When the tungsten molybdenum oxide W3MoO12 [I4mm, #107] is calculated with PET-MAD-S 1.6 (machine-learned potential) (remark: without LO-TO splitting), the highest zone-center phonon is 1026 cm-1.
When Ti2MnIr2CoAl2 [P-4m2, #115] is calculated with r²SCAN (remark: doubtful: the run may have ended in a false, metastable or unconverged electronic or spin state), the lowest optical phonon at the zone centre (negative if imaginary) is -196.2 cm⁻¹.
When intermetallic Ti3MoCo4 [R-3m, #166] is calculated with GGA-PBEsol, the magnetic moment is 0.59 μB/atom.
When Pb4Cd2Se5Te [P-3m1, #164] is calculated with HSE06, the bulk modulus is 54 GPa.